At the r2SCAN+rVV10 level, P-31m CdAs$_{2}$O$_{6}$(10-10) with a P-6m2 WC(11-20) overlayer (remark: this method failed a lab check: work of separation) shows an interfacial work of separation of 3.45 J/m².

At the r2SCAN+rVV10 level, P21/c As2Se3(010) on Pm-3m Mg3NF3(100) shows an interfacial work of separation of 0.468 J/m², a shortest distance across the interface of 2.82 Å and a dipole potential step across the interface of 0.459 eV.

At the r2SCAN+rVV10 level, Pt(111) deposited on Sr-terminated SrHfO$_{3}$(010) (remark: this method failed a lab check: a work of adhesion's change between two substrates) shows an interfacial work of separation of 1.09 J/m², a W$_{ad}$ (capped at 2γ_metal) of 1.09 J/m² and a contact angle of 119 degrees.

At the r2SCAN+rVV10 level, Pna2$_{1}$ LiB$_{3}$O$_{5}$(100) with a F-43m AlSb(110) overlayer shows an interfacial work of separation of 0.795 J/m², a shortest distance across the interface of 1.81 Å and a dipole potential step across the interface of 1.05 eV.

At the r2SCAN+rVV10 level, R-3c GaF$_{3}$(10-11) with a Pnnm RuP$_{2}$(010) overlayer shows an interfacial work of separation of 0.809 J/m², a shortest distance across the interface of 1.59 Å and a dipole potential step across the interface of -2.30 eV.

At the r2SCAN+rVV10 level, Fm-3m Al(110) with an Immm Ti$_{3}$B$_{4}$(001) overlayer shows an interfacial work of separation of 2.95 J/m², a shortest distance across the interface of 2.28 Å and a contact potential across the interface of -0.388 eV.

At the r2SCAN+rVV10 level, a film of potassium hexachloroplatinate (100) [Fm-3m] on iridium trifluoride (10-11) [R-3c] shows an interfacial work of separation of 0.919 J/m², a shortest distance across the interface of 2.25 Å and a dipole potential step across the interface of -2.88 eV.

According to r2SCAN+rVV10, Pm-3m Cu$_{3}$Au(100) with a Pm-3m Fe$_{4}$N(100) overlayer, lattice match 2 has an interfacial work of separation of 4.72 J/m², a shortest distance across the interface of 2.53 Å and a contact potential across the interface of -0.197 eV.